Computed values

rev-vdW-DF2 run on α-cristobalite SiO2(101) with a single-silanol density of 4.9 nm⁻², band of the bend of OH bonded to Si (mixed with the Si-O stretch of OH bonded to Si; motion of the slab's own bonds; one mode per cell) at the reacting site before the step O-H* + Si(nPr)Cl3 → O-SiCl3* + C3H8, cell area 1.6 nm² (remark: such values missed their lab check in r2SCAN+rVV10) finished: harmonic wavenumber = 976 cm-1
HISS run on wurtzite ZnO, point defect P_O, M_tot = 0 μ_B at q = +5, M_tot = 1 μ_B at q = +4, metastable state at q = +5 (remark: it has rearranged away from the named sites; the same atoms are lower as another defect; one charge is never the lowest (negative U); an unsure charge correction; such values missed their lab check) finished: vertical photoionization energy (electron release from charge +4) = 2.81 eV, vertical emission energy if radiative (hole capture at charge +4) = 0.65 eV
r2SCAN meta-GGA run on TiB2 in P6/mmm, AlB2-type structure, in tension along [2-1-10], other stresses relaxed finished: transverse strain (along [0001], at 15% tensile strain) = -2.3 %, transverse strain (along [0001], at 17.5% tensile strain) = -2.5 %
r²SCAN+rVV10//rev-vdW-DF2 run on reaction Al(CH3)2Cl* → Al(CH3)Cl* + CH3* on Al-terminated θ-CuAl2(001) precovered with 1.1 iPr-amd per nm², 1.83 nm² cell, iPr-amd: N,N'-diisopropylacetamidinate (remark: the same calculation in rev-vdW-DF2 missed its lab check on clean surfaces' barriers) finished: activation barrier from the adsorbed reactant = 0.43 eV, energy of the transition state relative to the gas-phase reactant = -1.05 eV
harmonic transition-state theory on r²SCAN+rVV10//rev-vdW-DF2 run on the reaction AlH(CH3)2* → Al(CH3)2* + H* on Al-terminated RuAl(100) precovered with 1.9 tmm per nm², 1.07 nm² cell, tmm: trimethylenemethane (remark: the same calculation in rev-vdW-DF2 missed its lab check on clean surfaces' barriers) finished: log10 of the forward rate constant in s⁻¹ (200 °C) = -2.0, log10 of the forward rate constant in s⁻¹ (300 °C) = 0.8, log10 of the forward rate constant in s⁻¹ (400 °C) = 2.7, log10 of the backward rate constant in s⁻¹ (300 °C, per site at unit coverages) = 8.6, log10 of the reaction probability per collision from the gas (300 °C, if the layer doesn't block it) = 0.0
LDA on r²SCAN+rVV10 geometries run on substrate-free Hf0.5Zr0.5O2 film 6 cation layers thick, cut parallel to the (001) plane of the monoclinic P21/c crystal, Hf and Zr in alternate planes, 2×1 cell, bare, doped with 1 Mg for Hf and 1 O vacancy per 53 Å² cell, dopants in the second cation layer at the face with the lower vacuum level before doping (remark: not checked against measurements) finished: solution energy (taking up rock-salt MgO and giving off monoclinic HfO2) = 0.783 eV per Mg, change on doping in the vacuum-level step (face with the higher vacuum level before doping minus face with the lower vacuum level before doping) = -0.43 eV
HSE06 ΔSCF on r²SCAN geometries run on amorphous multicomponent oxide with In, Ga and Zn cations in a mole ratio of 5:1:6, random atom, free of defects (remark: not checked against measurements; a learned potential made the glass) finished: core-level O 1s binding-energy shift (relative to its element's mean in the defect-free film, mean over 56 sites) = -0.03 eV, core-level O 1s binding-energy shift (relative to its element's mean in the defect-free film, lowest of 56 sites) = -0.76 eV, core-level O 1s binding-energy shift (relative to its element's mean in the defect-free film, highest of 56 sites) = 0.97 eV, scatter (1σ) of the core-level O 1s binding-energy shift (over 56 sites) = 0.31 eV, core-level O 1s binding-energy shift (relative to its element's mean in the defect-free film, mean over the 3 sites where it's bonded to 2 In and 1 Zn) = -0.40 eV, core-level O 1s binding-energy shift (relative to its element's mean in the defect-free film, mean over the 11 sites where it's bonded to 2 In and 2 Zn) = -0.03 eV
HSE06 hybrid DFT run on zinc-blende GaP in No. 216, point defect Hf_Ga, minimum-energy configuration at every charge state (remark: not checked against measurements) finished: lowest principal value of the elastic dipole (positive if it expands the crystal) (charge 0) = 5.4 eV, middle principal value of the elastic dipole (positive if it expands the crystal) (charge 0) = 5.4 eV, highest principal value of the elastic dipole (positive if it expands the crystal) (charge 0) = 8.3 eV
PBEsol ΔSCF on r²SCAN+rVV10 geometries run on hydroxylated bixbyite Y2O3(111), with 3.1 bridging OH per nm², surface O atom (bonded to H and 3 Y; 0.3 Å below the adsorbate-free surface's top heavy atom) beside reacted SiMe3Cl (split into C3H9Si (on O) and Cl (on Y)), coverage 0.52 per nm² (remark: its lab check passed, but had no case like this; other products may be lower) finished: core-level O 1s binding energy (from the vacuum level of the adsorbate-free surface, calibrated to one measured line) = 535.97 eV, core-level O 1s binding-energy shift (relative to the substrate's own line) = 2.82 eV
LDA on r²SCAN+rVV10 geometries run on a shorted capacitor of wurtzite Al0.67Sc0.33N (0001) between Mo(110) electrodes, 8 cation planes thick, ordered alloy with zigzag chains of the rarer cation, bcc Mo strained to fit the film, abrupt single-domain model, with Pt in place of the metal of the electrode's first plane at its top interface (remark: not checked against measurements; an electrode reconstructed; such voltages were far off in lab checks, mostly with the wrong sign) finished: built-in voltage (top electron barrier minus bottom, at zero displacement field) = 0.51 V
harmonic transition-state theory on optB88-vdW//rev-vdW-DF2 run on Ni(CH2CHCH2)2* → Ni(CH2CHCH2)(CH2CCH2)* + H* step on the Ni-terminated δ-Ni2Si(100) slab (axes b < a < c) (remark: the same calculation in rev-vdW-DF2 missed its lab check on barriers) finished: log10 of the forward rate constant in s⁻¹ (200 °C) = 3.0, log10 of the forward rate constant in s⁻¹ (300 °C) = 4.7, log10 of the forward rate constant in s⁻¹ (400 °C) = 6.0
r²SCAN+rVV10 with HSE06 band edges run on Ge4SeS3 in P-1, Al on Ge's site, an ordered alloy, on the 2i site with 3 S neighbours at a mean 2.44 Å, in the growth that favours it most, with chemical potentials relative to the elements of -2.25 eV for Al and 0 eV for Ge (remark: not checked against measurements) finished: formation energy with Fermi level at valence band top (charge +1) = 1.06 eV, formation energy with Fermi level at valence band top (charge 0) = 1.74 eV, formation energy with Fermi level at valence band top (charge -1) = 2.58 eV, formation energy with Fermi level in mid gap = 1.74 eV
r²SCAN + one-dimensional multiphonon theory with HSE06 coupling run on monoclinic HfO2 in P21/c, Mg on Hf's site next to interstitial H, net spin 1 μB at charge -2 and 0 μB at charge -3, in a metastable form at charge -2 (remark: one charge is never the lowest (negative U); the pair isn't bound at some charges; one vibration describes it poorly; the host also self-traps holes; other routes probably dominate; such values missed their lab check badly, and real capture can be far faster) finished: direct multiphonon capture cross-section at 300 K (hole capture at charge -3) = 1.8e-16 cm²
harmonic transition-state theory on RPBE//rev-vdW-DF2 run on the reaction Al(acac)(CH3)2* → Al(CH3)2* + acac* on Ru(10-11), acac: acetylacetonate (remark: the path may rise further; only an estimate, as no saddle converged) finished: log10 of the forward rate constant in s⁻¹ (200 °C) = -1.3, log10 of the forward rate constant in s⁻¹ (300 °C) = 1.5, log10 of the forward rate constant in s⁻¹ (400 °C) = 3.4, log10 of the backward rate constant in s⁻¹ (300 °C, per site at unit coverages) = 4.0, log10 of the reaction probability per collision from the gas (300 °C) = -15.9
r²SCAN+rVV10 run on OH-terminated m-ZrO2(-111) (4.5 bridging OH nm⁻²), surface Zr atom (bonded to 6 O, and to S of the adsorbate; 1.6 Å below the adsorbate-free surface's top heavy atom) beside intact adsorbed HexSH, surface concentration Γ = 0.75 nm⁻² (remark: at best metastable, as a reacted form is lower) finished: shortest bond length Zr-O = 2.03 Å, longest bond length Zr-O = 2.32 Å, bond length Zr-S (to the adsorbate) = 2.91 Å
r²SCAN on HSE06 geometries run on beta-Ga2O3, point defect Cd_Ga, charge +1, spin 1, on the Ga site with 6 O at a mean 2.00 Å, about Cs symmetry, nucleus: Ga with 4 O at 1.82 to 1.88 Å, 1.88 Å from the atom with the most spin, mean of 2 alike (remark: the isotropic part lacks core polarization; in a test radical the isotropic part was over 25% off the all-electron value) finished: isotropic ⁶⁹Ga hyperfine coupling a = -28.0 MHz, axial ⁶⁹Ga hyperfine coupling b (A∥ = a + 2b) = 0.68 MHz